Simulation summary

We ran PBE0-D3(BJ) on the gas-phase reaction MoCl5(NHtBu) → MoCl5 + NHtBu and found that its r(Mo-N), leaving ligand, reactant geometry is 1.916 Å, its total Wiberg-Mayer bond order to the leaving ligand is 1.23, its relaxed bond force constant k$_{relaxed}$ for the bond that dissociates is 293 N/m, its q$_{Bader}$(LG), reactant (LG = leaving group) is -0.09 e and its bond snapping energy (electronic, unrelaxed fragments) is 275 kJ/mol. When the reaction Mg-O + H2O → Mg-OH + H-O of one molecule with one Mg-O bond in amorphous MgAl$_{2}$O$_{4}$ network (for cleavage of one typical Mg–O bond of length 2.2 Å, Mg center bound to 5 O, departing O bound to 2 Al and 2 Mg, angles at O of 90°, 95° and 106° to the bond) is calculated with PBE0-D3(BJ) on r2SCAN+rVV10 geometries (remark: the same calculation in r2SCAN+rVV10 missed its lab check on reaction energies; a learned potential made the glass; other bonds change too; the search is unsure in glasses with a metal), the net reaction energy E$_{rxn}$ (reference: molecule in vacuum and empty glass matrix, negative values favorable) is 0.27 eV. We ran transition-state theory on RPBE//r2SCAN+rVV10 on the etch step *RhCl2 + *Cl → RhCl3(g) (the Rh is an adatom, and takes Cl from the terrace) on Rh(111) with 6.0×10¹⁴ cm⁻² Cl adsorbed on the terrace (lateral cell area of 0.99 nm²) (remark: not checked against measurements; another form of the site takes a further ligand with no barrier; its electronic state is in doubt; r2SCAN+rVV10's magnetism here may be an artefact; the products lie above the transition state) and found that its log10(k/s⁻¹) for barrier crossing at 25 °C is 8.5, its log10(k/s⁻¹) for barrier crossing at 250 °C is 10.1 and its log10(k/s⁻¹) for barrier crossing at 600 °C is 11.0. When the isolated neutral N–Al diatomic system (lowest potential curve found, separated-atom asymptote set to zero) is calculated with scalar-relativistic LDA (remark: not checked against measurements), the two-body interaction energy at 1.3 Å separation is 1.017 eV, the two-body interaction energy at 1.4 Å separation is -1.303 eV and the two-body interaction energy at 1.5 Å separation is -2.491 eV. We ran r²SCAN on B trapped at a vacancy in W (Im-3m) (B next to 5 W, including the vacancy's formation, B taken from B2H6 with release of H2) (remark: not checked against measurements) and found that its heat of solution without zero-point correction is 3.03 eV and its solution energy E$_{sol}$ including zero-point energy is 2.65 eV. When the reaction SiCl2* → SiCl* + Cl* (decomposition of an adsorbed fragment; the group's Cl moves to a surface Ge atom that is two bonds from its site) bridging the two atoms of one dimer (Ge and Ge) on otherwise clean Si(001)-(2×1) with all first-layer atoms being Ge (2.36 nm² slab cell) is calculated with HSE06-D3(BJ)//r2SCAN+rVV10 (remark: not checked against measurements), the reaction energy (ΔE$_{rxn}$) is 0.45 eV. When the isolated neutral Si–Ge diatomic system (lowest potential curve found, separated-atom asymptote set to zero) is calculated with scalar-relativistic MP2 (remark: not checked against measurements), the two-body interaction energy at 1.1 Å separation is 43.34 eV, the two-body interaction energy at 1.2 Å separation is 28.17 eV, the two-body interaction energy at 1.3 Å separation is 17.84 eV, the two-body interaction energy at 1.4 Å separation is 10.69 eV, the two-body interaction energy at 1.5 Å separation is 5.758 eV and the two-body interaction energy at 1.6 Å separation is 2.425 eV. We ran optB88-vdW//rev-vdW-DF2 on Al(CH$_{3}$)$_{2}$Cl on Al-terminated theta-phase CuAl$_{2}$(001) with a preadsorbed CH$_{3}$ density of 6.8 × 10¹⁴ cm⁻² (simulation cell of 1.46 nm² in the surface plane) (remark: a rough estimate, and no saddle) and found that its ΔE$_{pen}$ of the molecule through the layer, relative to the free gas-phase molecule is 0.07 eV. We ran binary-encounter-Bethe (BEB) theory on Hartree-Fock orbitals with an ωB97M-V threshold on gaseous In(OiPr)2 (name: diisopropoxoindium) (remark: not checked against measurements) and found that its total electron-impact ionization cross section at 50 eV is 20.4 Å², its total electron-impact ionization cross section at 70 eV is 22.2 Å², its total electron-impact ionization cross section at 100 eV is 22.1 Å², its total electron-impact ionization cross section at 200 eV is 18.1 Å², its total electron-impact ionization cross section at 500 eV is 11.0 Å² and its total electron-impact ionization cross section at 1000 eV is 6.76 Å². We ran optB88-vdW//rev-vdW-DF2 on the reaction of adsorbed cyclo[CH(O)CH$_{2}$CHCHCHCH$_{2}$CH$_{2}$CH] with adsorbed O to adsorbed cyclo[CH(O)CH$_{2}$CHCHCHCHCH$_{2}$CH] and OH on Cu(111) (remark: not checked against measurements) and found that its reaction energy E$_{rxn}$, non-interacting separate adsorbates is -0.42 eV. We ran HSE06 ΔSCF on r2SCAN+rVV10 geometries on a C atom (in CH3Zn; bonded to 3 H and Zn) of reacted ZnMe2 (split into CH3Zn (on Si) and CH3 (on Si)) on Si(100)-p(2×2) (clean, buckled dimers) (adsorbed at a surface density of 0.85 × 10¹⁴ per cm²) (remark: not checked against measurements; other products may be lower) and found that its core-level C 1s binding-energy shift (relative to C bonded to 3 H and Zn in gaseous ZnMe2) is -1.04 eV. We ran transition-state theory on CCSD(T)//PBE0-D3(BJ) on the gas-phase reaction GaH2(NHtBu) → GaH + tBuNH2 (remark: not checked against measurements) and found that its log10[k∞(200 °C)/s⁻¹] is -13.1, its log10[k∞(300 °C)/s⁻¹] is -8.5 and its log10[k∞(400 °C)/s⁻¹] is -5.2. When a surface Mo atom (bonded to 2 O and 10 Mo, and to Cl of the adsorbate; 1.1 Å below the adsorbate-free surface's top heavy atom; one of 2 alike) beside reacted TaCl5 (split into Cl4Ta (on Mo and O) and Cl (on Mo)) on Mo(110)-(2×1)-O (θ = 1/2, 3-fold hollow sites) (adsorbed at a surface density of 0.89 × 10¹⁴ per cm²) is calculated with PBEsol ΔSCF on r2SCAN+rVV10 geometries (remark: its lab check passed, but had no case like this; other products may be lower), the Mo 3d5/2 binding energy (referenced to the Fermi level, calibrated to one measured line) is 228.23 eV and the molybdenum 3d5/2 core-electron binding energy shift (ΔCEBE) from the same level in the substrate is 0.34 eV. We ran PBE0-D3(BJ)//ωB97X-D3(BJ) on the gas-phase ion-pair formation e⁻ + ZrCl2(NEt2) → ZrCl(NEt2)⁺ (rearranged) + Cl⁻ + e⁻ (remark: not checked against measurements) and found that its 0 K thermochemical threshold energy is 7.58 eV. When an arsenic-on-germanium substitution (AsGe) in rutile germania (P4$_{2}$/mnm) (+1 charge state, 1 × 10²⁰ defects per cm³, excluding scattering by free carriers, isotropic average) is calculated with HSE06 (partly with r2SCAN force constants) + T-matrix and Boltzmann transport (remark: the same calculation in r2SCAN missed its lab check on dopants that give free carriers; the defect's scattering is probably a little low; the change in the bonds probably reaches beyond the atoms calculated), the LTC at 300 K with the defect modelled solely by changes in interatomic force constants is 50.5 W/m·K. When a vacancy–phosphorus defect pair (VO–PSi) in zircon-type hafnium silicate (minimum-energy configuration at every charge state) is calculated with HSE06 (remark: not checked against measurements), the formation energy relative to the unstrained crystal at -1.5% hydrostatic volume strain, charge -3, Fermi energy at the valence band edge is 175 meV, the formation energy relative to the unstrained crystal at +1.5% hydrostatic volume strain, charge -3, Fermi energy at the valence band edge is -215 meV, the formation energy at -2% (001) biaxial strain relative to the unstrained crystal, charge state -3, Fermi level at the valence band maximum is 256 meV, the formation energy at +2% (001) biaxial strain relative to the unstrained crystal, charge state -3, Fermi level at the valence band maximum is -512 meV, the E$_{form}$(ε = -1%) − E$_{form}$(ε = 0), uniaxial σ ∥ [100], q = -3, E$_{F}$ = E$_{V}$, lowest-energy orientation is 53 meV and the E$_{form}$(ε = +1%) − E$_{form}$(ε = 0), uniaxial σ ∥ [100], q = -3, E$_{F}$ = E$_{V}$, lowest-energy orientation is -142 meV.